a-InZnO (In:Zn = 1:3), In atom (bonded to 6 O; 2.17 Å from the defect) at an O vacancy (charge 0; the missing O was bonded to 1 In and 3 Zn; nearest metals Zn at 1.8 Å, Zn at 1.8 Å, Zn at 1.8 Å, In at 2.2 Å and Zn at 3.1 Å); r²SCAN (remark: such values missed their lab check, which had only other elements; a learned potential made the glass; includes a lasting rearrangement of the glass); indium-115 quadrupolar coupling C_Q -138 MHz; quadrupolar asymmetry parameter ηQ 0.74
a-HfO2 (6.7 OH/nm²), reaction [C4H10O3P]H* + Ru(EtCp)2 → [C4H10O3P]Ru(EtCp)* + EtCpH (Ru(EtCp)2 = bis(ethylcyclopentadienyl)ruthenium) at a full inhibitor layer of butylphosphonic acid (bound by BuPO3H2 + OH* → PC4H10O3* + H2O; 3.3 per nm²), 1.19 nm² periodic slab model; ωB97M-V//r²SCAN+rVV10 (remark: not checked against measurements; from a constrained structure, not a true saddle; one patch of a glass that a learned potential made); transition-state energy relative to the separated reactants 2.13 eV; surface reaction barrier starting from the adsorbed state 3.06 eV
a regular C-C bond with added 2 F near the interface of SiO2 on the polar faces of 4H-SiC (model 4), 1.1 Å into the 4H-SiC from interface 1, the Si face, (0001), of 4H-SiC against SiO2; TASK (remark: one site in one model; the passivant doesn't stay bonded at the defect; the defect moves or rebonds away from this site; the same calculation in HSE06 missed its lab check); ε(+1/0) − E_VBM, 4H-SiC 0.42 eV; ε(0/-2) − E_VBM, 4H-SiC 1.25 eV
titanium-doped tetragonal-phase HfO2 (P42/nmc), doping level 6.25% of cation sites, zero external stress, random alloy modelled by one Hf30Ti2O64 SQS; r²SCAN+rVV10; Q_Bader(Ti), mean 2.33 e; Q_Bader(Hf), mean 2.74 e; Q_Bader(O), mean -1.36 e
native copper oxide modeled as Cu2O(100) with 5.6 bridging OH nm⁻², reaction C4H9S* + H2O → BuSH + OH* at a full inhibitor layer of butanethiol (bound by BuSH + OH* → C4H9S* + H2O; 5.6 per nm²), 1.43 nm² surface unit cell, gas-phase pressure of 10 Pa; transition-state theory on rev-vdW-DF2//r²SCAN+rVV10 (remark: r2SCAN+rVV10 missed its lab check on layers' densities and losses); log10 of the net rate per site in s⁻¹ at 150 °C, ignoring competing reactions -21.2; log10 of the net rate per site in s⁻¹ at 250 °C, ignoring competing reactions -17.0; log10 of the net rate per site in s⁻¹ at 350 °C, ignoring competing reactions -14.1; log10 of the net rate per site in s⁻¹ at 450 °C, ignoring competing reactions -11.9
amorphous Si3N4 film surface with NH2 and NH site densities of 4.3 and 4.3 nm⁻², respectively, reaction Mo(CO)6 → MoC6O6(NH2)* (in which the surface's Si-N bond parts, with what it took from the surface in brackets) at a full inhibitor layer of acetic acid (bound by AcOH + NH2* → C2H3O2* + NH3; 4.3 per nm²), 1.16 nm² periodic slab model; r²SCAN+rVV10 (remark: not checked against measurements; its edge-sharing tetrahedra may be unusually reactive; one patch of a glass that a learned potential made; the slab has a lower form); transition-state energy relative to the separated reactants 1.03 eV; surface reaction barrier starting from the adsorbed state 1.65 eV; inhibitor-induced shift in transition-state energy (inhibited minus uninhibited surface, each at its best site) 0.03 eV; E(adsorbed products) − E(separated reactants) -0.62 eV
rutile titanium(IV) oxide, point defect Ag_Ti, μ_tot(q = -2) = 1 μB, μ_tot(q = -3) = 0 μB; HSE (remark: depends on the cell's size; the host also self-traps holes; such values missed their lab check); emission linewidth at 0 K for hole capture by the -3 charge state 0.45 eV
Ca-Zr co-doped wurtzite GaN with 8.33% Ca and 8.33% Zr on the cation sites, zero external stress, random alloy modelled by one Ga40Ca4Zr4N48 SQS; r²SCAN+rVV10; mean Z*⊥(N), perpendicular to c -2.73 e; mean Z*∥(N), parallel to c -2.89 e